Compound; Symmetry; Method; Mean electron effective mass [electron masses]; measured
beta-Ga2O3; C2/m; r2SCAN+rVV10; 0.27; electron mass = 0.28 m_e (β, isotropic average, n-type, optical Hall effect)
CdBr2; R-3m; r2SCAN+D4; 0.31; -
CsSn2O2F5; Cmmm; r2SCAN+rVV10; 0.55; -
Li2PbO3; C2/c; DFT (r2SCAN); 0.39; -